Calculated properties

Crystal  Space group  Method  Remark  Result  measured
O6SW  P4mm  GGA-PBEsol  doubtful  harmonic mean of the directional hole effective masses 1.460 m0  -
PbSe  Cmcm  rev-vdW-DF2  -  heat of formation -0.53 eV atom⁻¹  PbSe (Fm-3m): formation enthalpy = -24.6 kcal/mol (298 K)
AsBInP  P3m1  GGA-PBEsol  -  mean density of states in a window of roughly ±0.2 eV centred on E_F 0.083 states/eV per atom  -
TiSiC2  P63mc  B3LYP  -  calculated band gap 2.17 eV  -